First-principles data

Formula  System  Method  Remark  Energy of the Zr–vacancy complex on Ir sites above the most stable Zr configuration there [eV]
Zr diffusion along the coincidence interface of Ir(111) with Ti-terminated TiN(111)  matched at 16:13 surface cells, rotated by 13.9°, TiN strained by 0.8% and 0.8%  PBEsol  the same calculation in r2SCAN missed its lab check; an idealized interface; metastable, as the host can rebuild around the defect  1.19